We ran r2SCAN on an O atom (bonded to 2 In and 1 Zn; 3.95 Å from the defect) at interstitial H (charge -1; as a hydroxyl; nearest metals In at 2.4 Å, In at 2.5 Å, Zn at 2.6 Å, Zn at 2.8 Å and Ga at 3.1 Å) in low-density amorphous InGaZnO<sub>4</sub> (5.24 g/cm³) (remark: such values missed their lab check; a learned potential made the glass; metals trap two of the electrons, and in HSE06 such forms are almost never as stable as charge +1; includes a lasting rearrangement of the glass) and found that its NQCC C_Q for ¹⁷O is 5.87 MHz and its η (EFG) is 0.50.